Simulation summary

Formula; System; Theory; Remark; Result
InGaZnO4 (amorphous, initially bare) after 2-for-1 substitution of F for O at 0.9 O sites per square nanometer; reaction O(surface) + 2 HF(g) → 2 F(surface) + H2O(g), cell area 1.16 nm²; r2SCAN+rVV10; "not checked against measurements; one patch of a glass that a learned potential made"; mean ΔE_rxn from zero up to this coverage -2.19 eV
α-quartz silicon dioxide; complex of an arsenic dopant on a silicon site and a phosphorus dopant on a silicon site (As_Si–P_Si), charge -1, spin 1/2, about C1 symmetry, nucleus: O with 1 Si at 1.57 Å and 1 As at 1.93 Å, 1.93 Å from the atom with the most spin; HSE06 hybrid DFT; this charge is never the stable one; "¹⁷O hyperfine coupling (A_xx + A_yy + A_zz)/3 -18.4 MHz; ¹⁷O axial hyperfine parameter b with A∥ = a + 2b -9.52 MHz; oxygen-17 quadrupole coupling constant (QCC) -3.30 MHz; EFG asymmetry parameter η 0.83; net unpaired spin inside the atomic Voronoi polyhedron 0.065 electrons; s-orbital spin population in the atom's PAW sphere 0.002 electrons"